Simulation summary

FeNi2Te4 (space group C2/m), at 2.5 GPa | PBEsol (remark: doubtful: the average over energy may be far from the value at the Fermi level itself, and can even change the other way) | D(E) averaged from about 0.2 eV below to about 0.2 eV above E_F 0.798 states/eV per atom
Rb2MoCl4Br2 (space group I4/mmm) | HISS | V/N 31.0 Å³ per atom